Calculations on cyclo-CCHCH2CH(O)CHCH adsorbed on Ru(10-15) with rev-vdW-DF2 yield a shortest O–Ru bond length between adsorbate and surface of 2.02 Å, a shortest C–Ru bond length between adsorbate and surface of 2.03 Å, an O–C bond distance in the adsorbate of 1.45 Å and a r_max(C–C), adsorbate-internal bonds of 1.53 Å.